Si at the Σ9 (111)/(-1-15)[1-10] asymmetric tilt grain boundary in fcc Cu, one solute atom per 1.00 nm² / PBEsol (remark: only its sign in r2SCAN was checked against measurements) / effect of solute on work of separation, per solute atom, Rice-Wang (positive = cohesion-enhancing, negative = embrittling), without solute rearrangement to other surface sites -0.08 eV
Cl at the Σ11 (113)[1-10] symmetric tilt grain boundary in bcc W, one solute atom per 1.00 nm² / PBEsol (remark: only its sign in r2SCAN was checked against measurements) / ΔW_sep per solute atom (Rice-Wang), solute at the most stable site of either fracture surface, negative for embrittlement -4.21 eV